Sc5C3N [No. 186]; PET-MAD-S 1.6 (machine-learned potential); wavenumber of the lowest-lying optical phonon at the Brillouin zone centre (negative if imaginary): 62.41 cm⁻¹
FrCsTiCl6 [No. 216]; DFT (r2SCAN); wavenumber of the lowest-lying optical phonon at the Brillouin zone centre (negative if imaginary): 45.65 cm⁻¹; average high-frequency dielectric constant: 2.998; direction-averaged n(0): 1.732; optical anisotropy Δn (n_e − n_o): 0.000
Al3Co2 [No. 164]; DFT-PBEsol; wavenumber of the lowest-lying optical phonon at the Brillouin zone centre (negative if imaginary): 203.6 cm⁻¹
Ti3AuAl2 [No. 123]; optPBE-vdW; wavenumber of the lowest-lying optical phonon at the Brillouin zone centre (negative if imaginary): 84.21 cm⁻¹
Cu2InGaSe4 [No. 82], +2% uniaxial strain along [110]; DFT (r2SCAN); wavenumber of the lowest-lying optical phonon at the Brillouin zone centre (negative if imaginary): 59.58 cm⁻¹
AuPt [No. 187]; DFT-PBEsol; wavenumber of the lowest-lying optical phonon at the Brillouin zone centre (negative if imaginary): 112.7 cm⁻¹
Cr3Ir [No. 223]; DFT (LDA); wavenumber of the lowest-lying optical phonon at the Brillouin zone centre (negative if imaginary): 99.66 cm⁻¹
Cd4MgS4Se [No. 160], +0.8% biaxial strain in the (11-20) plane; DFT (r2SCAN); wavenumber of the lowest-lying optical phonon at the Brillouin zone centre (negative if imaginary): 28.50 cm⁻¹
ZrSHCl [No. 160], +1.2% uniaxial strain along [1-100]; HSE06+D3(BJ); wavenumber of the lowest-lying optical phonon at the Brillouin zone centre (negative if imaginary): 194.5 cm⁻¹
Y2Mn2CoCuGe4 [No. 21]; DFT-PBEsol; wavenumber of the lowest-lying optical phonon at the Brillouin zone centre (negative if imaginary): 86.42 cm⁻¹
Sr2CaInN [P4/mmm]; DFT (r2SCAN); wavenumber of the lowest-lying optical phonon at the Brillouin zone centre (negative if imaginary): 75.34 cm⁻¹; ρ_ph(300 K) in the ab plane: 80.00 micro-ohm cm; phonon-limited electrical resistivity ρ_c at 300 K: 64.06 micro-ohm cm; total EPC strength λ: 0.474; electronic mean free path at T = 300 K: 3.568 nm
La2AuNi2 [No. 71]; PET-OMat-S (machine-learned potential); wavenumber of the lowest-lying optical phonon at the Brillouin zone centre (negative if imaginary): 74.83 cm⁻¹
AuMgBi [No. 12], on the lattice of AgMgBi; DFT (r2SCAN); wavenumber of the lowest-lying optical phonon at the Brillouin zone centre (negative if imaginary): 26.46 cm⁻¹
CsPbO6I [No. 149], on the lattice of CsGeO6I; DFT-PBEsol; wavenumber of the lowest-lying optical phonon at the Brillouin zone centre (negative if imaginary): 31.86 cm⁻¹
BaLaPd2P2 [No. 164], at 6 GPa; DFT-PBEsol; wavenumber of the lowest-lying optical phonon at the Brillouin zone centre (negative if imaginary): 79.17 cm⁻¹
Hf2N (dihafnium nitride) [No. 58]; DFT (r2SCAN); wavenumber of the lowest-lying optical phonon at the Brillouin zone centre (negative if imaginary): 69.36 cm⁻¹
η-AuSn4 [No. 68], +1.6% uniaxial strain along [001]; MACE-MPA-0 (machine-learned potential); wavenumber of the lowest-lying optical phonon at the Brillouin zone centre (negative if imaginary): 13.54 cm⁻¹
CdAs2 (cadmium diarsenide) [No. 98], +1.6% uniaxial strain along [001]; DFT-PBEsol; wavenumber of the lowest-lying optical phonon at the Brillouin zone centre (negative if imaginary): 48.19 cm⁻¹
Co6Zn3Si2Ge [No. 65], +2% biaxial strain in the (001) plane; hybrid DFT (HSE06); wavenumber of the lowest-lying optical phonon at the Brillouin zone centre (negative if imaginary): 131.5 cm⁻¹
Be2ZnCdS4 [No. 7]; DFT-PBEsol; wavenumber of the lowest-lying optical phonon at the Brillouin zone centre (negative if imaginary): 65.06 cm⁻¹
Sn4BN3 [No. 221]; DFT (r2SCAN); wavenumber of the lowest-lying optical phonon at the Brillouin zone centre (negative if imaginary): -76.69 cm⁻¹
Ga2AlBSb4 [No. 160]; DFT-PBEsol; wavenumber of the lowest-lying optical phonon at the Brillouin zone centre (negative if imaginary): 38.51 cm⁻¹
K2LiIrBr6 [No. 164]; DFT (r2SCAN); wavenumber of the lowest-lying optical phonon at the Brillouin zone centre (negative if imaginary): -26.17 cm⁻¹; average high-frequency dielectric constant: 3.236; direction-averaged n(0): 1.799; optical anisotropy Δn (n_e − n_o): -0.021
Al7P2As3N2 [No. 160]; DFT (r2SCAN); wavenumber of the lowest-lying optical phonon at the Brillouin zone centre (negative if imaginary): 48.06 cm⁻¹